Simulation summary

Formula, Symmetry, System, Functional, Remark, Result, observed
SnGeIn₄Se₈, R3m, "neutral selenium vacancy defect (VSe) (next to 3 In and 1 Sn), 28-atom host supercell, chemical potentials taken from the elemental phases", PBEsol, -, formation energy 0.78 eV, -
MgScIr2Ga2, P-3m1, "(11-20) surface, 6.5 Å film", HSE12, -, work function Φ 4.44 eV, -
SnGe₄Si, Pm, "neutral tin vacancy defect (VSn) (next to 4 Ge), simulation box of 24 atoms", HSE03, -, mean density of states in a window of roughly ±0.4 eV centred on EF 0.133 states/eV per atom, -
Fe2CoGe, F-43m, "Cu substituting for Fe (next to 4 Fe and 4 Ge), 25% Cu", optB88-vdW, -, mean density of states in a window of roughly ±0.4 eV centred on EF 0.749 states/eV per atom; spin polarisation near the Fermi level -38.90 %; total spin moment ms of the cell 9.184 μ_B; max. atomic spin moment ms 2.628 μ_B, -
Ti4Al, Imma, "(100) surface, 6.6 Å film", rev-vdW-DF2, doubtful: it includes the strain energy of another functional's geometry, γ_surf 2.10 J/m², -
HfGeO4, I41/a, "Cu substituting for Hf, 1 in 8", r²SCAN, -, total spin moment ms of the cell 3 μ_B; max. atomic spin moment ms 1.006 μ_B, -
Cu₆Ni₄ZrHf, Immm, -, mBEEF, doubtful: it includes the strain energy of another functional's geometry, E_form -0.20 eV per atom, -
(0 0 1)-oriented Nb₂O₂F₃ surface, C2/c, 8.1 Å thick film, r2SCAN+rVV10, -, γ_surf 1.32 J/m², -
(3 1 1)-oriented Mn₃Ge surface, Pm3̄m, 6.5 Å thick film, r²SCAN, -, theoretical VBM–CBM gap 0.00 eV, "bulk Mn3Ge (phase not stated): band gap = 0 eV (a metal, no gap)"
Mo₃ZrC₂N₂, C2/m, "neutral molybdenum antisite on the nitrogen site (MoN), simulation box of 32 atoms", r2SCAN+rVV10, -, mean density of states in a window of roughly ±0.4 eV centred on EF 0.316 states/eV per atom, -
(1 0 0)-oriented Rh₂V surface, Pnma, 10.3 Å thick film, r2SCAN+SOC, -, mean density of states in a window of roughly ±0.2 eV centred on EF 0.941 states/eV per atom, -
La2Ni3Pd2Au2, Fmm2, -, r²SCAN, -, E_form -0.53 eV per atom, -
BiSr₃O₆, R3̄, -, HSE06, -, elastic stiffness constant C33 119.8 GPa; elastic stiffness constant C44 26.25 GPa; polycrystalline Poisson's ratio ν (Hill average) 0.323, -
TiFeSi, Pnma, "neutral Si vacancy, 24-atom cell, from the pure elements", BEEF-vdW, doubtful: it includes the strain energy of another functional's geometry, formation energy 4.03 eV, -
ScY₂As₂, P4/mbm, "neutral scandium vacancy defect (VSc), 30-atom host supercell, chemical potentials taken from the elemental phases", LDA, doubtful: it includes the strain energy of another functional's geometry, formation energy 2.22 eV, -
ZrHfPb₂O₆, R3̄, -, TASK, -, hole conductivity effective mass (directional harmonic mean) 0.809 m_0; median optical transition energy E_med 7.904 eV, -
(0 1 0)-oriented FeZr₂Si₂ surface, C2/m, 5.8 Å thick film, PBEsol, -, γ_surf 2.67 J/m², -
Al₆P₅As, C222, "mercury at the aluminum position (HgAl) (next to 1 As and 3 P), site fraction 1/24", LDA, doubtful: it includes the strain energy of another functional's geometry, substitution energy 2.39 eV, -
Sr2Au4InGa3, P-4m2, "neutral Au vacancy (site 3 of 3), 30-atom cell", vdW-DF-cx, -, mean density of states in a window of roughly ±0.4 eV centred on EF 0.458 states/eV per atom, -
(1 0 0)-oriented Al₂ScSi surface, I4̄m2, 5.8 Å thick film, HSE06, -, theoretical VBM–CBM gap 0.00 eV, -
CuScYS₂Te₂O₁₄, P1, -, PBEsol, -, total magnetic moment per atom 0.05 Bohr magnetons per atom, -
CsCO₃, R3̄c, -, r2SCAN+D3(BJ), -, E_form -1.44 eV per atom, -
(1 1 0)-oriented RhRuZrHf surface, F4̄3m, 6.9 Å thick film, r²SCAN, -, work function Φ 4.24 eV, -
In₃Na, Pm3̄m, "neutral interstitial oxygen (Oᵢ), 32-atom supercell, In-rich conditions", r2SCAN+D3(BJ)-ATM, -, formation energy -2.27 eV, -